[DFT (r2SCAN)] cubic YOs2 (space group No. 227), (111) surface plane: specific surface energy = 2.13 J/m^2